ωB97X-D3(BJ) predicts that gaseous C2H6⁺ (doublet, cation of: ethane) has a zero-point energy of 1.869 eV, a lowest harmonic wavenumber of 244 cm-1 and a highest harmonic wavenumber of 3267 cm-1.

r2SCAN+rVV10 gives the band of the C-H stretch of CH3 bonded to N (the 5th highest in wavenumber of 5 such; one mode per cell) at the reacting site after the step Hf(NMe2)4 → Hf(NMe2)3* + NMe2* on clean (0001) surface of ruthenium (supercell cross-section 1.0 nm²) (remark: such values missed their lab check in r2SCAN+rVV10; the product may have lower forms) a harmonic wavenumber of 2784 cm-1, an anharmonic wavenumber (Morse estimate) of 2648 cm-1 and a harmonic wavenumber with D in place of H of 2024 cm-1.

HISS predicts that a silver atom occupying a hafnium lattice site (AgHf) in monoclinic HfO₂ in P2₁/c (spin magnetic moments of 0 and 1 μB in charge states +1 and 0, respectively) (remark: one charge is never the lowest (negative U); this method missed its lab check) has a transition level above valence band (+1/0) of 1.98 eV and a transition level below conduction band (+1/0) of 4.60 eV.

HSE06 predicts that the vacancy–hydrogen complex (V(Al)–Hᵢ) in α-Al₂O₃ (charge -1, spin 1/2, about C1 symmetry, nucleus: H with 1 O at 0.98 Å, part of the defect, 2.49 Å from the atom with the most spin) has an isotropic ¹H hyperfine coupling a of -0.18 MHz, an axial ¹H hyperfine coupling b (A∥ = a + 2b) of 4.93 MHz and a net spin on the atom (in its Voronoi cell) of 0.004 electrons.